Computed values

crystal & symmetry & system & theory & remark & adsorption energy per N atom relative to ½ N$_2$ (negative = bound, no ZPE) [eV] \\
\hline
tetragonal CuAl$_2$ & I4/mcm, no. 140 & unsupported (101) film with a thickness of 1.12 nm, made, atomic layers: 18, termination: Al on Cu (both surfaces), as-cut outer layer spacing: 0.34 Å, adsorbate: N (ordered, top surface), coverage: 4.3 atoms/nm² & r2SCAN & not checked against measurements; partly reconstructed from the ideal cut; for the clean film: partly reconstructed from the ideal cut & -0.87 \\